Calculated properties

Within GGA-PBEsol, random substitution of silicon by zirconium in ZrSi2 (space group Cmcm, no. 63) (11.8 per 100 lattice sites, or 18% of the Si sites) (remark: the lattice partly rebuilt itself on relaxing; a cell changed shape, which a film might not allow) is found to have a shortest distance from Zr to the nearest Zr of 2.73 Å, a shortest distance from Zr to the nearest Si of 2.53 Å and a shortest distance from Si to the nearest Si of 2.30 Å.